DFT results

amorphous HfO2 with 6.7 OH per nm², reaction O-H* + HfCl4 → O-HfCl3* + HCl at a full inhibitor layer of phenylphosphonic acid (bound by PhPO3H2 + OH* → PC6H5O3* + H* + H2O; 3.3 per nm²), less one molecule per cell,, 1.19 nm² cell, gas at 10 Pa by transition-state theory on optB88-vdW//r2SCAN+rVV10 (remark: not checked against measurements; from a constrained structure, not a true saddle; one patch of a glass that a learned potential made; the true top may be higher; with estimated vibrations) => log10 of the rate constant of the reaction from the adsorbed state in s⁻¹ (250 °C) 2.3